formula & theory & remark & result \\
\hline
Cl on Se's site beside Cl on Se's site in the same plane in free-standing monolayer 2H-WSe2 & HSE06 & such values missed their lab check & acceptor ionization energy (-/0) 1.86 eV; (-/0) defect level below the bottom of the conduction band 0.22 eV; absolute (0/-1) transition level (vacuum level = 0) -3.62 eV \\
isolated Au adatom on a free-standing β-As monolayer & r2SCAN+rVV10 & such values missed their lab check & (0/+) defect level above the top of the valence band 0.44 eV; donor ionization energy (0/+) 1.48 eV; absolute (+1/0) transition level (vacuum level = 0) -5.23 eV; acceptor ionization energy (-/0) 1.50 eV; (-/0) defect level below the bottom of the conduction band 0.42 eV; absolute (0/-1) transition level (vacuum level = 0) -4.17 eV \\